Formula, Symmetry, Functional, Remark, Result
FrSrAsO4, "P2_1/m, monoclinic", r2SCAN shifted to the HSE06 gap, -, static index of refraction (electronic only) 1.67; ε_inf 2.78; n at 589 nm 1.69; birefringence Δn at long wavelengths 0.026; birefringence value (Δn) at λ = 589 nm 0.026; reciprocal dispersive power 53
C12H12Cl4N2O4, C2/c, r2SCAN+rVV10, -, formation energy from the elements -0.31 eV atom⁻¹
BaPdAgSn2, "P4/nmm, tetragonal", DFT-r2SCAN, -, imaginary part of the interband dielectric function at 3 eV 5.2; imaginary part of the interband dielectric function at 5 eV 6.3
SrMg3Si2, "C2/m, monoclinic", DFT-r2SCAN, -, N(EF) 0.29 per eV per atom
CaVF6, "P-1, triclinic", r2SCAN+U, -, second-order elastic constant C44 27.4 GPa; second-order elastic constant C55 28.3 GPa; second-order elastic constant C66 19.2 GPa; second-order elastic constant C14 -13.7 GPa; second-order elastic constant C15 -5.9 GPa; second-order elastic constant C16 -0.6 GPa
Ca2MnSi2, "C2/m, monoclinic", DFT-r2SCAN, -, free-carrier plasma frequency 1.00 eV; r.m.s. Fermi speed 1.75 ×10⁵ m/s; ρλ 106 ×10⁻¹⁶ Ω m²; lowest plasma frequency ωp 0.63 eV; maximum plasma frequency 1.48 eV; best-axis ρλ 61.1 ×10⁻¹⁶ Ω m²
Ag4Al5, "P-1, triclinic", DFT-r2SCAN, -, average Bader volume of Ag 20.0 Å3; average Bader volume of Al 13.5 Å3
Tl2MnBrCl3, "Immm, orthorhombic", r2SCAN+U+rVV10, -, electron density-of-states effective mass 1.6 m_e; effective density of states at the conduction band edge at room temperature 5.2e+19 cm⁻³; energy offset of the next same-spin conduction band 0.12 eV; hole effective mass mp* 2.6 m_e; mh* (DOS) 2.9 m_e; valence band effective density of states Nv at room temperature 1.3e+20 cm⁻³
LaRhTiO6, "C2, monoclinic", DFT-r2SCAN, -, electron density-of-states effective mass 9.3 m_e; effective density of states at the conduction band edge at room temperature 7.2e+20 cm⁻³; energy offset of the next same-spin conduction band 0.00 eV; separation between Ec↑ and Ec↓ 1.92 eV; hole effective mass mp* 6.4 m_e; mh* (DOS) 7.0 m_e
Ba2AgOsO6, I4/m, r2SCAN shifted to the HSE06 gap, -, static index of refraction (electronic only) 2.81; ε_inf 7.91; n at 589 nm 3.12; birefringence Δn at long wavelengths 0.211; birefringence value (Δn) at λ = 589 nm 1.176; photon energy at which the direct absorption coefficient reaches 1 μm⁻¹ 1.24 eV
ZrNbCu, P4/nmm, DFT-r2SCAN, "metallic, and in good metals electrons carry most of the heat", Pugh's ratio B/G 2.81; longitudinal sound velocity 5.06 km/s; shear wave velocity 2.48 km/s; vm 2.79 km/s; Debye characteristic temperature 320 K; minimum lattice contribution to the thermal conductivity 0.83 W/(m K)
K2CaZn2O4, "C2/m, monoclinic", DFT-r2SCAN, -, average Bader volume of K 19.6 Å3; average Bader volume of Ca 11.5 Å3; average Bader volume of Zn 10.7 Å3; average Bader volume of O 16.5 Å3